Calculated properties

Ru on Si's site in diamond cubic Si (space group Fd-3m) (neutral) was studied in r2SCAN + T-matrix and Boltzmann transport (remark: this method missed its lab check), where its lattice contribution to the thermal conductivity at 300 K with 1 × 10¹⁷ defects per cm³ equals 164 W/m-K, its κL at 300 K with 1 × 10¹⁸ defects/cm³ equals 160 W/m-K, its κL at 300 K with 1 × 10¹⁹ defects/cm³ equals 137 W/m-K, its phononic thermal conductivity at 300 K with 1 × 10²⁰ defects per cubic centimeter equals 80.0 W/m-K and its kL (300 K, defect conc. 1e21 cm⁻³) equals 28.6 W/m-K.
Within HSE06 (partly with r2SCAN force constants) + T-matrix and Boltzmann transport, a substitutional Ca impurity at the Si site in zincblende carborundum (1 × 10^20 defects per cm^3, each with charge +1 and 3 unpaired electrons, no phonon scattering by free carriers) (remark: the same calculation in r2SCAN missed its lab check on dopants that give free carriers; the defect's scattering is probably a little low; leaves out scattering by the defect's spin or reorientation; may not be converged in the phonon mesh; from a small supercell, whose images affect the defect strongly) is found to have a lattice contribution to thermal conductivity at 300 K including boundary scattering with Lb = 20 nm of 29.4 W/m-K, a lattice contribution to thermal conductivity at 300 K including boundary scattering with Lb = 100 nm of 62.6 W/m-K and a lattice contribution to thermal conductivity at 300 K including boundary scattering with Lb = 1000 nm of 97.3 W/m-K.